Calculations on a sheet of HfZrS2Se2 [Cm] (1 layer) with HSE06+D3 yield an average nearest-neighbour interatomic distance of 2.581 Å, a distance between the outermost atomic planes of 3.267 Å, a unit cell dimension a of 3.705 Å and a lattice constant b of 12.81 Å.
With r²SCAN+rVV10, we obtain for a two-dimensional (2D) nanosheet of ScGeTe₄ [Cmc2₁] (layer count 2) an average nearest-neighbour interatomic distance of 2.734 Å, a distance between the outermost atomic planes of 15.67 Å and an average interlayer distance d of 8.179 Å.
With r2SCAN, we obtain for a (11-20) slab of barium lanthanum aluminum germanide (BaLaAl₂Ge₂) [P-3m1] (6.4 Å thick) an average nearest-neighbour interatomic distance of 2.791 Å, a film thickness (nucleus to nucleus) of 4.978 Å and a separation of the closest pair of atoms of 2.475 Å.
With r2SCAN, we obtain for a (010) slab of RuPSe [P2₁/c] (8.9 Å thick) an average nearest-neighbour interatomic distance of 2.322 Å, a film thickness (nucleus to nucleus) of 7.550 Å and a separation of the closest pair of atoms of 2.268 Å.
With r2SCAN, we obtain for the (110) surface of ScPd2Ga [Fm-3m] (6.7 Å film) an average nearest-neighbour interatomic distance of 2.660 Å, a film thickness (nucleus to nucleus) of 4.660 Å and a separation of the closest pair of atoms of 2.593 Å.
With r2SCAN, we obtain for a (010) slab of IrCo₂Cu₂Al₅ intermetallic [C2/m] (6.0 Å thick) an average nearest-neighbour interatomic distance of 2.428 Å, a film thickness (nucleus to nucleus) of 4.209 Å and a separation of the closest pair of atoms of 2.356 Å.
Calculations on a (100) slab of FeRh₂Co intermetallic [I-4m2] (5.5 Å thick) with PBEsol yield an average nearest-neighbour interatomic distance of 2.548 Å, a film thickness (nucleus to nucleus) of 3.599 Å and a separation of the closest pair of atoms of 2.528 Å.
With r2SCAN, we obtain for the (11-20) surface of Hg3S2Se [P3m1] (4.2 Å film) an average nearest-neighbour interatomic distance of 2.498 Å, a film thickness (nucleus to nucleus) of 2.752 Å and a separation of the closest pair of atoms of 2.470 Å.
Calculations on the (010) surface of CaMgNi2In4 [Amm2] (6.3 Å film) with r2SCAN yield an average nearest-neighbour interatomic distance of 2.639 Å, a film thickness (nucleus to nucleus) of 4.443 Å and a separation of the closest pair of atoms of 2.555 Å.
Calculations on a (11-20) slab of barium tin telluride (BaSn₂Te₃) [P-3m1] (9.2 Å thick) with PBEsol yield an average nearest-neighbour interatomic distance of 3.027 Å, a film thickness (nucleus to nucleus) of 7.244 Å and a separation of the closest pair of atoms of 2.954 Å.
Calculations on a (110) slab of TiTaWRu intermetallic [P4mm] (8.9 Å thick) with r2SCAN yield an average nearest-neighbour interatomic distance of 2.648 Å, a film thickness (nucleus to nucleus) of 6.649 Å and a separation of the closest pair of atoms of 2.583 Å.
With r2SCAN, we obtain for a (110) slab of RuNi₃Al₄ intermetallic [P4/mmm] (10.4 Å thick) an average nearest-neighbour interatomic distance of 2.458 Å, a film thickness (nucleus to nucleus) of 8.466 Å and a separation of the closest pair of atoms of 2.375 Å.
Calculations on a two-dimensional (2D) nanosheet of tantalum palladium telluride (TaPdTe₅) [Cmcm] (1-layer) with r²SCAN+D3(BJ) yield an average nearest-neighbour interatomic distance of 2.737 Å, a distance between the outermost atomic planes of 4.482 Å, a unit cell dimension a of 3.746 Å and a lattice constant b of 15.51 Å.
Calculations on a two-dimensional (2D) nanosheet of vanadium molybdenum niobium sulfide (VMoNbS₆) [Cm] (layer count 2) with r²SCAN+D3(BJ) yield an average nearest-neighbour interatomic distance of 2.374 Å, a distance between the outermost atomic planes of 9.166 Å and an average interlayer distance d of 6.009 Å.
With PBEsol, we obtain for the (11-20) surface of UHg2 [P6/mmm] (5.1 Å film) an average nearest-neighbour interatomic distance of 2.950 Å, a film thickness (nucleus to nucleus) of 2.977 Å and a separation of the closest pair of atoms of 2.950 Å.
With r2SCAN, we obtain for the (110) surface of Mg2Rh [I4/mmm] (8.9 Å film) an average nearest-neighbour interatomic distance of 2.631 Å, a film thickness (nucleus to nucleus) of 6.804 Å and a separation of the closest pair of atoms of 2.587 Å.